Computed values

| formula | symmetry | case | method | remark | result |
|---|---|---|---|---|---|
| triclinic N2WY | P-1 | temperature: 300, grain: 20, mass of: N, mass: 56.0 | Boltzmann equation in r2SCAN, with N's mass set to 56 | without scattering by electrons | phonon thermal conductivity along the b axis at T = 300 K from r²SCAN Boltzmann transport calculations with the mass of one atomic species modified 7.73 W/mK; lattice thermal conductivity along the c axis at 300 K (BTE, r2SCAN, one element's mass modified) 8.39 W/mK; κl,avg (T = 300 K, grain size 20 nm, BTE/r2SCAN, mass of one species altered) 3.28 W/mK |
| orthorhombic HLaSi | Cmcm | temperature: 300, mass of: Si, mass: 72.6 | Boltzmann equation in r2SCAN, with Si's mass set to 72.6 | without scattering by electrons; metallic, and in good metals electrons carry most of the heat; the lattice part leaves out scattering by electrons, so may be too high | phonon thermal conductivity along the b axis at T = 300 K from r²SCAN Boltzmann transport calculations with the mass of one atomic species modified 9.86 W/mK; lattice thermal conductivity along the c axis at 300 K (BTE, r2SCAN, one element's mass modified) 21.23 W/mK |